DFT results

crystal & symmetry & case & functional & gap of the paramagnet by DMFT [eV] & paramagnet's largest lasting local moment along one axis by DMFT [μB] & largest instantaneous local moment along one axis by DMFT [μB] \\
\hline
V$_2$NiCaO$_5$ & No. 20 & double counting: following, kelvin: 600 & PBEsol+DMFT at 600 K, paramagnetic & 0.7 & 1.9 & 2.16 \\
cobalt(II) fluoride & No. 136 & double counting: following, kelvin: 600 & PBEsol+DMFT at 600 K, paramagnetic & 6.3 & 2.9 & 2.95 \\
Ba2CoPtO6 & P-3m1 & double counting: following, kelvin: 600 & PBEsol+DMFT at 600 K, paramagnetic & 0.3 & 1.0 & 1.55 \\
Na2FePo2 & Ibam & double counting: following, kelvin: 600 & PBEsol+DMFT at 600 K, paramagnetic & 0.0 & 3.8 & 3.83 \\